First-principles data

rutile (titania), magnesium–magnesium complex (Mg_Ti–Mg_Ti), charge -1, spin 1/2, about C1 symmetry, nucleus: O with 3 Ti at 1.91 to 2.05 Å, 2.94 Å from the atom with the most spin
functional: PBEsol on HSE06 geometries
remark: this charge is never the stable one
isotropic hyperfine parameter a for ¹⁷O: -3.55 MHz
anisotropic ¹⁷O hyperfine coupling constant b (A∥ = a + 2b): -7.36 MHz
oxygen-17 quadrupole coupling constant (QCC): 1.44 MHz
spin density integrated over the atom's Voronoi cell: 0.045 electrons

HfO2 (space group Pca21), Al on Hf's site next to Ta on Hf's site, charge -1, spin 1/2, about C1 symmetry, nucleus: O with 1 Ta at 2.11 Å and 3 Hf at 2.12 to 2.26 Å, 2.11 Å from the atom with the most spin
functional: r²SCAN on HSE06 geometries
remark: the electron may be partly the host's own; in a test radical the isotropic part was over 25% off the all-electron value
isotropic hyperfine parameter a for ¹⁷O: -2.80 MHz
anisotropic ¹⁷O hyperfine coupling constant b (A∥ = a + 2b): -3.45 MHz